Within r2SCAN+rVV10, rhombohedral Bi2PSn4 [R-3m, no. 166] is found to have a hyperbolic bandwidth of 0.00 eV and an avg. Im ε_inter for λ from 800 to 2500 nm of 102.

Within r2SCAN, Mg7Ni2In2 [Immm] is found to have a hyperbolic bandwidth of 0.00 eV and an avg. Im ε_inter for λ from 800 to 2500 nm of 35.

orthorhombic AgLa3Mg2 [Cmmm, no. 65] was studied in r2SCAN, where its hyperbolic bandwidth equals 0.00 eV and its avg. Im ε_inter for λ from 800 to 2500 nm equals 34.

Within r2SCAN, orthorhombic AlCa3Mg2 [Cmmm, no. 65] is found to have a hyperbolic bandwidth of 0.00 eV and an avg. Im ε_inter for λ from 800 to 2500 nm of 26.

Within r2SCAN, tetragonal Ca5InPt2 [I4/mcm, no. 140] is found to have a hyperbolic bandwidth of 0.00 eV and an avg. Im ε_inter for λ from 800 to 2500 nm of 32.

tetragonal Au2Y2Zn [P4/mbm, no. 127] was studied in r2SCAN, where its hyperbolic bandwidth equals 0.00 eV and its avg. Im ε_inter for λ from 800 to 2500 nm equals 34.

tetragonal Cu3Ga4IrSr2 [P-4m2, no. 115] was studied in r2SCAN, where its hyperbolic bandwidth equals 0.00 eV and its avg. Im ε_inter for λ from 800 to 2500 nm equals 42.

orthorhombic Ca2Ga3Sr [Cmmm, no. 65] was studied in r2SCAN, where its hyperbolic bandwidth equals 0.00 eV and its avg. Im ε_inter for λ from 800 to 2500 nm equals 17.

Within r2SCAN, orthorhombic BaNi5Si2 [Immm, no. 71] is found to have a hyperbolic bandwidth of 0.00 eV and an avg. Im ε_inter for λ from 800 to 2500 nm of 35.

Within r2SCAN, tetragonal Ni15Sn4V [P4/mmm, no. 123] is found to have a hyperbolic bandwidth of 0.00 eV and an avg. Im ε_inter for λ from 800 to 2500 nm of 67.

Within r2SCAN, La2AgZn4In3 [P-4m2] is found to have a hyperbolic bandwidth of 0.00 eV and an avg. Im ε_inter for λ from 800 to 2500 nm of 31.

Within r2SCAN, LaYRh6B4 [Pmmm] is found to have a hyperbolic bandwidth of 0.00 eV and an avg. Im ε_inter for λ from 800 to 2500 nm of 30.